Sr<sub>2</sub>AcSbO<sub>6</sub> (P2<sub>1</sub>/c) by r2SCAN shifted to the HSE06 gap => long-wavelength refractive index 1.88, high-frequency relative permittivity 3.53, n at 589 nm 1.91, Δn (long-wavelength limit) 0.018, birefringence at 589 nm 0.019, ν<sub>d</sub> 45
arsenopyrite-type rhodium diantimonide by r2SCAN shifted to the HSE06 gap+SOC => long-wavelength refractive index 5.30, high-frequency relative permittivity 28.1, n at 589 nm 5.07, Δn (long-wavelength limit) 0.208, birefringence at 589 nm 0.485, direct absorption onset at α = 1 μm⁻¹ 0.65 eV
Cs2NaMoCl6 double perovskite (Fm-3m) by r2SCAN+U+rVV10 shifted to the HSE06 gap => long-wavelength refractive index 1.80, high-frequency relative permittivity 3.23, n at 589 nm 1.83, ν<sub>d</sub> 31, direct absorption onset at α = 1 μm⁻¹ 4.54 eV, theoretical onset energy in excess of the band gap E<sub>g</sub> 0.94 eV
C20H11N3 (P-1) by r2SCAN+rVV10 shifted to the HSE06 gap => long-wavelength refractive index 2.19, high-frequency relative permittivity 4.79, n at 589 nm 3.20, Δn (long-wavelength limit) 1.186, birefringence at 589 nm 3.047, direct absorption onset at α = 1 μm⁻¹ 2.03 eV
CeBiFe<sub>2</sub>O<sub>6</sub> (Pc) by r2SCAN+U shifted to the HSE06 gap => long-wavelength refractive index 2.32, high-frequency relative permittivity 5.39, n at 589 nm 2.42, Δn (long-wavelength limit) 0.025, birefringence at 589 nm 0.036, direct absorption onset at α = 1 μm⁻¹ 2.37 eV
Cs<sub>2</sub>LiNpBr<sub>6</sub> (Fm-3m) by r2SCAN+rVV10 shifted to the HSE06 gap => long-wavelength refractive index 1.76, high-frequency relative permittivity 3.09, n at 589 nm 1.79, ν<sub>d</sub> 37, direct absorption onset at α = 1 μm⁻¹ 4.63 eV, theoretical onset energy in excess of the band gap E<sub>g</sub> 0.94 eV
FrGaSeS (P-1) by r2SCAN+rVV10 shifted to the HSE06 gap => long-wavelength refractive index 2.09, high-frequency relative permittivity 4.37, n at 589 nm 2.17, Δn (long-wavelength limit) 0.143, birefringence at 589 nm 0.162, ν<sub>d</sub> 18
C<sub>10</sub>H<sub>9</sub>N<sub>3</sub>O<sub>2</sub>S (P-1) by r2SCAN+rVV10 shifted to the HSE06 gap => long-wavelength refractive index 1.79, high-frequency relative permittivity 3.22, n at 589 nm 1.84, Δn (long-wavelength limit) 0.146, birefringence at 589 nm 0.155, ν<sub>d</sub> 22
sulvanite Cu3VS4 (P-43m) by r2SCAN shifted to the HSE06 gap => long-wavelength refractive index 2.66, high-frequency relative permittivity 7.08, n at 589 nm 3.03, direct absorption onset at α = 1 μm⁻¹ 2.55 eV, theoretical onset energy in excess of the band gap E<sub>g</sub> 0.51 eV, direct absorption onset at α = 10 μm⁻¹ 2.71 eV
Cs<sub>2</sub>KNpO<sub>5</sub> (Immm) by r2SCAN shifted to the HSE06 gap => long-wavelength refractive index 1.87, high-frequency relative permittivity 3.49, n at 589 nm 1.92, Δn (long-wavelength limit) 0.043, birefringence at 589 nm 0.037, ν<sub>d</sub> 21
CaCoF<sub>6</sub> (R-3) by r2SCAN+U shifted to the HSE06 gap => long-wavelength refractive index 1.64, high-frequency relative permittivity 2.70, n at 589 nm 1.68, Δn (long-wavelength limit) 0.004, birefringence at 589 nm 0.005, ν<sub>d</sub> 23
Rb<sub>2</sub>PtPo<sub>2</sub> (Immm) by r2SCAN+rVV10 shifted to the HSE06 gap => long-wavelength refractive index 2.74, high-frequency relative permittivity 7.51, n at 589 nm 3.68, Δn (long-wavelength limit) 0.962, birefringence at 589 nm 1.982, direct absorption onset at α = 1 μm⁻¹ 1.96 eV
Sr5InS6 (C2/m) by r2SCAN+rVV10 shifted to the HSE06 gap => long-wavelength refractive index 2.49, high-frequency relative permittivity 6.22, n at 589 nm 2.43, Δn (long-wavelength limit) 0.256, birefringence at 589 nm 0.068, direct absorption onset at α = 1 μm⁻¹ 0.82 eV
Ba3TaP3O (Pnma) by r2SCAN+rVV10 shifted to the HSE06 gap => long-wavelength refractive index 2.61, high-frequency relative permittivity 6.82, n at 589 nm 3.41, Δn (long-wavelength limit) 0.328, birefringence at 589 nm 1.011, direct absorption onset at α = 1 μm⁻¹ 1.98 eV
CsLi<sub>2</sub>ICl<sub>2</sub> (P2<sub>1</sub>/m) by r2SCAN+rVV10 shifted to the HSE06 gap => long-wavelength refractive index 1.69, high-frequency relative permittivity 2.84, n at 589 nm 1.71, Δn (long-wavelength limit) 0.005, birefringence at 589 nm 0.005, ν<sub>d</sub> 38
Fe<sub>15</sub>O<sub>16</sub> (P1) by r2SCAN+U shifted to the HSE06 gap => long-wavelength refractive index 2.30, high-frequency relative permittivity 5.29, n at 589 nm 2.10, Δn (long-wavelength limit) 0.145, birefringence at 589 nm 0.595, direct absorption onset at α = 1 μm⁻¹ 1.74 eV
K2Cu2MgCl6 (C2/m) by r2SCAN+rVV10 shifted to the HSE06 gap => long-wavelength refractive index 1.73, high-frequency relative permittivity 2.98, n at 589 nm 1.76, Δn (long-wavelength limit) 0.038, birefringence at 589 nm 0.037, ν<sub>d</sub> 32
NaLiPaS<sub>3</sub> (P2<sub>1</sub>/m) by r2SCAN shifted to the HSE06 gap => long-wavelength refractive index 2.19, high-frequency relative permittivity 4.79, n at 589 nm 2.44, Δn (long-wavelength limit) 0.162, birefringence at 589 nm 0.295, direct absorption onset at α = 1 μm⁻¹ 2.14 eV
Ba<sub>6</sub>RhN<sub>2</sub>Br<sub>3</sub> (C2/m) by r2SCAN+rVV10 shifted to the HSE06 gap => long-wavelength refractive index 2.60, high-frequency relative permittivity 6.74, n at 589 nm 3.25, Δn (long-wavelength limit) 0.129, birefringence at 589 nm 0.586, direct absorption onset at α = 1 μm⁻¹ 1.94 eV
Cu<sub>4</sub>ZrS<sub>4</sub> (I-42m) by r2SCAN shifted to the HSE06 gap => long-wavelength refractive index 2.73, high-frequency relative permittivity 7.43, n at 589 nm 2.97, Δn (long-wavelength limit) 0.037, birefringence at 589 nm 0.042, ν<sub>d</sub> 8.1
zinc selenide (R3m) by r2SCAN shifted to the HSE06 gap => long-wavelength refractive index 2.45, high-frequency relative permittivity 6.01, n at 589 nm 2.61, Δn (long-wavelength limit) 0.014, birefringence at 589 nm 0.013, direct absorption onset at α = 1 μm⁻¹ 2.50 eV; vs experiment: ZnSe (cubic, F-43m): refractive index = 2.6 (single crystal, at 633 nm), electronic permittivity = 5.9
TlYSi2O6 (C2/c) by r2SCAN shifted to the HSE06 gap => long-wavelength refractive index 1.86, high-frequency relative permittivity 3.45, n at 589 nm 1.89, Δn (long-wavelength limit) 0.054, birefringence at 589 nm 0.060, ν<sub>d</sub> 37
SrTi4O8 (C2/m) by r2SCAN+U shifted to the HSE06 gap => long-wavelength refractive index 2.17, high-frequency relative permittivity 4.72, n at 589 nm 2.30, Δn (long-wavelength limit) 0.506, birefringence at 589 nm 0.851, direct absorption onset at α = 1 μm⁻¹ 1.64 eV
C<sub>13</sub>H<sub>19</sub>NO (Cc) by r2SCAN+rVV10 shifted to the HSE06 gap => long-wavelength refractive index 1.64, high-frequency relative permittivity 2.69, n at 589 nm 1.66, Δn (long-wavelength limit) 0.058, birefringence at 589 nm 0.062, ν<sub>d</sub> 51
Sr<sub>6</sub>MgW<sub>4</sub>O<sub>18</sub> (P1) by r2SCAN+U shifted to the HSE06 gap => long-wavelength refractive index 2.03, high-frequency relative permittivity 4.11, n at 589 nm 2.06, Δn (long-wavelength limit) 0.048, birefringence at 589 nm 0.168, direct absorption onset at α = 1 μm⁻¹ 1.86 eV
RaTl2Po2 (R-3m) by r2SCAN shifted to the HSE06 gap+SOC => long-wavelength refractive index 3.58, high-frequency relative permittivity 12.8, n at 589 nm 3.98, Δn (long-wavelength limit) 0.514, birefringence at 589 nm 0.065, direct absorption onset at α = 1 μm⁻¹ 1.17 eV
C<sub>19</sub>H<sub>24</sub>N<sub>4</sub>O<sub>3</sub> (P1) by r2SCAN+rVV10 shifted to the HSE06 gap => long-wavelength refractive index 1.71, high-frequency relative permittivity 2.94, n at 589 nm 1.75, Δn (long-wavelength limit) 0.302, birefringence at 589 nm 0.351, ν<sub>d</sub> 23
AgScP<sub>2</sub>O<sub>7</sub> (P2<sub>1</sub>/c) by r2SCAN shifted to the HSE06 gap => long-wavelength refractive index 1.71, high-frequency relative permittivity 2.91, n at 589 nm 1.72, Δn (long-wavelength limit) 0.019, birefringence at 589 nm 0.020, ν<sub>d</sub> 57
Rb<sub>2</sub>KIrF<sub>6</sub> (Fm-3m) by r2SCAN shifted to the HSE06 gap => long-wavelength refractive index 1.50, high-frequency relative permittivity 2.26, n at 589 nm 1.51, ν<sub>d</sub> 80, direct absorption onset at α = 1 μm⁻¹ 8.31 eV, theoretical onset energy in excess of the band gap E<sub>g</sub> 3.59 eV
RbK5O2Cl2 (Amm2) by r2SCAN+rVV10 shifted to the HSE06 gap => long-wavelength refractive index 1.61, high-frequency relative permittivity 2.59, n at 589 nm 1.67, Δn (long-wavelength limit) 0.018, birefringence at 589 nm 0.030, direct absorption onset at α = 1 μm⁻¹ 2.42 eV
K3CuCl5 (Ibam) by r2SCAN+rVV10 shifted to the HSE06 gap => long-wavelength refractive index 1.68, high-frequency relative permittivity 2.81, n at 589 nm 1.78, Δn (long-wavelength limit) 0.053, birefringence at 589 nm 0.091, direct absorption onset at α = 1 μm⁻¹ 2.31 eV
Pt2AuS4 (P2/m) by r2SCAN shifted to the HSE06 gap => long-wavelength refractive index 3.81, high-frequency relative permittivity 14.5, n at 589 nm 4.68, Δn (long-wavelength limit) 0.276, birefringence at 589 nm 0.332, direct absorption onset at α = 1 μm⁻¹ 1.49 eV